Li3FeN2 [Ibam]; r2SCAN+rVV10; largest atomic moment 2.95 μB; magnetisation 0.00 T; lead of parallel spins over the best other order -747 meV per magnetic atom
MnNiGe [P-62m]; r2SCAN; largest atomic moment 3.63 μB; magnetisation 1.04 T; size of the spin polarisation at Fermi level 13 %; lead of parallel spins over the best other order 26.1 meV per magnetic atom
CrO [Pm-3m]; r2SCAN+U (remark: the magnetic order is undecided); largest atomic moment 2.60 μB; magnetisation 0.00 T; size of the spin polarisation at Fermi level 0.0 %
LuY3H6 [F-43m]; r2SCAN; largest atomic moment 0.13 μB; magnetisation 0.11 T; size of the spin polarisation at Fermi level 18 %; lead of parallel spins over the best other order 351 meV per magnetic atom
CeIrSn [P-62m]; r2SCAN; largest atomic moment 0.72 μB; magnetisation 0.03 T; size of the spin polarisation at Fermi level 64 %
Ca3GdMg4 [Im-3m]; PBE; largest atomic moment 7.39 μB; magnetisation 0.39 T; size of the spin polarisation at Fermi level 52 %; lead of parallel spins over the best other order 88 meV per magnetic atom
RbLi(O2)2 [I-42d]; r2SCAN (remark: the magnetic order is undecided); largest atomic moment 0.32 μB; magnetisation 0.27 T; lead of parallel spins over the best other order 0.0 meV per magnetic atom
CoMnFeF6 [Cm]; r2SCAN+U; largest atomic moment 4.25 μB; magnetisation 0.62 T; lead of parallel spins over the best other order -12.8 meV per magnetic atom